Calculated properties

amorphous TaC with one Ta atom replaced by Ag, average over sites by RPBE on r²SCAN geometries (remark: not checked against measurements; a learned potential made the glass; some hops differ from the host atom's; only 2 sites gave a value; sites were chosen for an easy hop of the host's atom) => E<sub>bind</sub> to an adjacent Ta vacancy (> 0 for attraction) 0.08 eV
amorphous Ta<sub>40</sub>W<sub>35</sub>Si<sub>25</sub> with one Ta atom replaced by Zn, average over sites by RPBE on r²SCAN geometries (remark: not checked against measurements; a learned potential made the glass; only 1 site gave a value; sites were chosen for an easy hop of the host's atom) => E<sub>bind</sub> to an adjacent Ta vacancy (> 0 for attraction) 0.17 eV, E<sub>m</sub> (hop into adjacent Ta vacancy) 0.08 eV, ΔQ relative to Ta self-diffusion (ΔE<sub>m</sub> − E<sub>b</sub>, vacancy mechanism, E<sub>b</sub> > 0 for attraction) -0.51 eV